Crystal & Space group & Case & Theory & Specific surface energy [J/m^2] \\
\hline
ScNi$_8$P$_2$ & C2/m, #12 & (001) surface, 13.4 Å film & r²SCAN & 2.05 \\